Computed values

Q: What does PBEsol give for randomly placed Si vacancies in Pt2Si (I4/mmm) (6.1 per 100 lattice sites, or 18% of the Si sites) (remark: even the perfect host changes shape in PBEsol, so it may not keep this structure)?
A: The D_calc is 15.6 g/cm^3 and the volume change relative to the perfect crystal with the same number of lattice sites (uncertainty at least 0.5 percentage points) is -4.2 %.

Task: estimate the r²SCAN+rVV10 result for monoclinic (P21/c) ZrO2 with uncompensated vacancies on 3.12% of the O sites (clamped to the polar phase's (001) plane at +2% biaxial strain, in its own lowest orientation, Zr32O62 cell).
Answer: density (ρ) 5.760 g/cm^3 and effective polar phonon frequency 355 cm^-1

Q: What does r²SCAN+rVV10 give for polar orthorhombic (Pca21) Hf0.5Zr0.5O2 with Al on 6.25% of the cation sites and Ta on 6.25% of the cation sites ((001) film at -2% biaxial strain, one quasi-random Hf14Zr14Al2Ta2O64 cell)?
A: The density (ρ) is 8.412 g/cm^3 and the effective polar phonon frequency is 328 cm^-1.

Task: estimate the rev-vdW-DF2 result for solid C3H9B (SMILES CB(C)C) (molecular crystal, space group C2/c, 4 formula units per primitive cell) (remark: the volume may be wrong, to judge by measurements).
Answer: D_calc 0.806 g/cm^3 and length of the crystallographic unique axis 10.725 Å

Q: What does r²SCAN+rVV10 give for t-phase HfO2 (P42/nmc) with 3.12% Sr (cation-site basis) and 1.56% compensating O vacancies (O-site basis) (clamped to the polar phase's (001) plane at -3% biaxial strain, in its own lowest orientation, one quasi-random Hf31SrO63 cell) (remark: the tetragonal cell is distorted, and is tetragonal only on average)?
A: The density (ρ) is 10.582 g/cm^3 and the effective polar phonon frequency is 270 cm^-1.

Q: What does r²SCAN+rVV10 give for polar orthorhombic (Pca21) HfO2 with La on 6.25% of the cation sites and Mo on 3.12% of the cation sites (stress-free, one quasi-random Hf29La2MoO64 cell)?
A: The density (ρ) is 10.074 g/cm^3 and the effective polar phonon frequency is 289 cm^-1.

Q: What does r²SCAN+rVV10 give for tetragonal Hf0.5Zr0.5O2:Ge (P42/nmc, Ge at 6.25% of cations) (clamped to the polar phase's (111) plane at +1% biaxial strain, in its own lowest orientation, one quasi-random Hf15Zr15Ge2O64 cell) (remark: the tetragonal cell is distorted, and is tetragonal only on average)?
A: The density (ρ) is 8.080 g/cm^3 and the effective polar phonon frequency is 234 cm^-1.

Task: estimate the r²SCAN+rVV10 result for tetragonal ZrO2:Sn (P42/nmc, Sn at 6.25% of cations) (stress-free, one quasi-random Zr30Sn2O64 cell).
Answer: density (ρ) 6.157 g/cm^3 and effective polar phonon frequency 198 cm^-1